Calculated properties

formula, symmetry, case, method, S–O bond length at the defect [Å]
HfZrO4, Pc, "S on O's site, polar orthorhombic phase, Hf and Zr in alternate (001) planes, charge +2, at a 3-fold site of O, C1 symmetry", RPBE at r²SCAN's lattice, 1.717